Q: What does r2SCAN+rVV10 give for InNiF6 (space group R-3) (uniaxial strain ε = +1.5% along [0001])?
A: The magnetic moment per atom is 0.38 μ_B/atom.

Task: estimate the r2SCAN result for YRuIr (space group Imma) (remark: without LO-TO splitting).
Answer: highest phonon wavenumber at q = 0 (without LO–TO splitting) 235 1/cm

Task: estimate the PBEsol result for Ni3AuIn4 (space group Im-3m) (remark: without LO-TO splitting).
Answer: highest phonon wavenumber at q = 0 (without LO–TO splitting) 199 1/cm

Task: estimate the PET-MAD-S 1.6 (machine-learned potential) result for RuAl7 (space group Cmmm) (remark: without LO-TO splitting).
Answer: highest phonon wavenumber at q = 0 (without LO–TO splitting) 361 1/cm

Task: estimate the MACE-MPA-0 (machine-learned potential) result for Hf2NbIn (space group P4/mmm).
Answer: Hill shear modulus 45.23 GPa, E_Hill 119.6 GPa, elastic stiffness constant C11 140.2 GPa, elastic stiffness constant C12 101.6 GPa, elastic stiffness constant C13 86.95 GPa and elastic stiffness constant C33 177.8 GPa

Q: What does PET-OMAD-S (machine-learned potential) give for zinc-blende magnesium selenide (at 1.5 GPa) (remark: without LO-TO splitting)?
A: The highest phonon wavenumber at q = 0 (without LO–TO splitting) is 280 1/cm.

Q: What does PET-OMAD-S (machine-learned potential) give for BeMg3SeTe3 (space group Cm)?
A: The heat of formation is -0.75 eV/atom.

Q: What does PBE0+SOC give for Ba4N2HI (space group R-3m)?
A: The calculated bandgap is 2.70 eV.

Q: What does SevenNet-0 (machine-learned potential) give for Ba3CoN2O (space group P4/mmm) (remark: without LO-TO splitting)?
A: The highest phonon wavenumber at q = 0 (without LO–TO splitting) is 793 1/cm.

Task: estimate the r2SCANh result for Cs3Au2Br (space group Immm) (at 1 GPa).
Answer: volume per atom 45.0 A^3/atom

Task: estimate the r2SCAN result for Cs2BaMgI2Br4 (space group I4/mmm).
Answer: D_calc 3.928 g/cm3, mean nearest-neighbour (NN) spacing 3.050 Å, a-axis length 8.177 Å, unit-cell parameter c 12.66 Å and mean distance d_avg of the 6 nearest atoms from the Ba site 3.208 Å

Task: estimate the SevenNet-l3i5 (machine-learned potential) result for Mg2CdZnS4 (space group R3m).
Answer: bulk modulus B_0 57 GPa

Task: estimate the LAK result for D1a MoNi4.
Answer: density of electronic states g(E) within roughly 0.4 eV on either side of the Fermi level 1.024 states/eV per atom

Q: What does HISS give for Ag4SiGeSe2S4 (space group Cm)?
A: The volume per atom is 23.0 A^3/atom.

Task: estimate the HSE06 result for CsRb2ReO4 (space group I-4) (ε_biax = +1.6% in the (001) plane).
Answer: volume per atom 22.8 A^3/atom

Task: estimate the r2SCAN result for La2CdAl7 (space group P4mm).
Answer: volume per atom 21.7 A^3/atom

Q: What does r2SCAN give for Pd3Pt5In4 (space group P-1)?
A: The volume per atom is 16.6 A^3/atom.

Q: What does PBEsol give for GaAl4PSb4 (space group R3m) (+1% biaxial strain in the (0001) plane) (remark: without LO-TO splitting)?
A: The highest phonon wavenumber at q = 0 (without LO–TO splitting) is 411 1/cm.

Task: estimate the PBEsol result for Ca2Pd3Sn2 (space group R3m).
Answer: bulk modulus B_0 78 GPa

Q: What does HSE06 give for YNiSi2 (space group R-3m)?
A: The calculated bandgap is 0.00 eV.

Q: What does PET-OMAD-S (machine-learned potential) give for GaAl3AsSb3 (space group P3m1) (uniaxial strain ε = -1.2% along [0001])?
A: The volume per atom is 27.3 A^3/atom.

Task: estimate the PBEsol result for CsScS2 (space group P6_3/mmc) (uniaxial strain ε = -3% along [1-100]) (remark: without LO-TO splitting).
Answer: highest phonon wavenumber at q = 0 (without LO–TO splitting) 365 1/cm

Task: estimate the PET-MAD-S 1.6 (machine-learned potential) result for InAl3SbAs3 (space group P3m1).
Answer: heat of formation -0.44 eV/atom

Task: estimate the LDA result for indium antimonide (InSb) (space group P4/nmm).
Answer: density of electronic states g(E) within roughly 0.2 eV on either side of the Fermi level 0.277 states/eV per atom